unsupported (101) nanosheet comprising 3 cationic layers of orthorhombic Pca21-Hf0.5Zr0.5O2, bulk P_s along c, interleaved Hf and Zr atomic layers, nothing adsorbed, faces named from the direction of P_s as cut by r2SCAN+rVV10 (remark: not checked against measurements; the film left that phase as it relaxed, and what it became depends on the search) → mean bond distance from O to its 2 nearest-neighbor cations at the surface the polarization points away from 1.99 Å, ⟨q_Bader⟩ of O bound to 2 cations at the P− face -1.24 e, mean bond distance from O to its 3 nearest-neighbor cations at the surface the polarization points away from 2.14 Å, ⟨q_Bader⟩ of O bound to 3 cations at the P− face -1.32 e